| compound | space group | system | functional | remark | result |
|---|---|---|---|---|---|
| Cu2CrS4 | I-42m | at 8 GPa | HSE | - | calculated direct band gap 1.295 eV |
| Sc4S | R-3m | - | MS1 | - | DOS near EF (about ±0.2 eV) 1.252 states/eV per atom |
| Tl2AsBi | I-42d | - | GGA-PBEsol | doubtful: two programs disagree under PBEsol; metallic, and in good metals electrons carry most of the heat; the lattice part leaves out scattering by electrons, so may be too high | c-axis lattice thermal conductivity at 300 K 0.429 W/(m·K) |
| CaOF | C2/m | - | r²SCAN | - | low-frequency dielectric constant 7.7 |